{"formula": "NbAlO4", "sg": "No. 60", "case": "-1.2% (001) biaxial strain", "xc": "DFT (PBEsol)", "remark": "doubtful", "electron effective mass m* [m₀]": 1.12}
{"formula": "AuNaF4", "sg": "No. 140", "case": "-1% (110) biaxial strain", "xc": "DFT (PBE)", "remark": "doubtful", "electron effective mass m* [m₀]": 2.43}
{"formula": "SnSe2", "sg": "No. 122", "xc": "DFT (PBE)", "remark": "doubtful", "electron effective mass m* [m₀]": 0.27, "measured": "SnSe2 (trigonal, P-3m1): electron mass 2.9 m_e (density-of-states)"}
{"formula": "ordered In0.5Ga0.25Al0.25N", "sg": "No. 8", "case": "uniaxial strain ε = +1.5% along [100]", "xc": "DFT (PBE)", "electron effective mass m* [m₀]": 0.10}
{"formula": "ordered YSc0.5In0.5N2", "sg": "No. 160", "xc": "DFT (PBE)", "electron effective mass m* [m₀]": 0.39}
{"formula": "Zr2PbCaO6", "sg": "No. 25", "xc": "PBE+U", "remark": "doubtful", "electron effective mass m* [m₀]": 0.90}
{"formula": "cubic perovskite HfPbO3", "xc": "DFT (PBEsol)", "electron effective mass m* [m₀]": 0.26}
{"formula": "MoTe2", "case": "2D form, -0.5% equibiaxial in-plane strain", "xc": "DFT-LDA", "electron effective mass m* [m₀]": 0.57}
{"formula": "Sr2HfSnO6", "sg": "I4/m", "xc": "DFT (PBEsol)", "electron effective mass m* [m₀]": 0.38}
{"formula": "wurtzite CdS", "sg": "No. 186", "xc": "DFT (PBEsol)", "electron effective mass m* [m₀]": 0.12, "measured": "electron mass 0.2 m_e (0 K)"}
{"formula": "Hf3SSe5", "sg": "No. 146", "case": "-1% (0001) biaxial strain", "xc": "SCAN", "electron effective mass m* [m₀]": 0.46}
{"formula": "ReTlS4", "sg": "No. 141", "case": "pressurized to 1 GPa", "xc": "revTPSS", "electron effective mass m* [m₀]": 0.63}
{"formula": "clinoenstatite-type MgGeO3", "case": "uniaxial ε_[001] = +3.6%, ε_⊥ = 0", "xc": "r2SCAN meta-GGA", "electron effective mass m* [m₀]": 0.37}
{"formula": "InSc5N6", "sg": "No. 10", "case": "+0.8% (001) biaxial strain", "xc": "r2SCAN meta-GGA", "electron effective mass m* [m₀]": 0.33}
{"formula": "β-TaNO", "sg": "P21/c", "xc": "DFT (PBE)", "electron effective mass m* [m₀]": 0.81}
{"formula": "TiO2-II", "sg": "No. 60", "xc": "DFT (PBEsol)", "electron effective mass m* [m₀]": 1.94, "measured": "TiO2 (anatase, I41/amd): electron mass 1 m_e (smallest effective mass, slightly oxygen-deficient)"}